Calculated properties

Sc₃AgGa₂ (P4/mmm); optB88-vdW; calculated electronic band gap 0.00 eV
AuGeP (R3m); HSE06; calculated electronic band gap 0.00 eV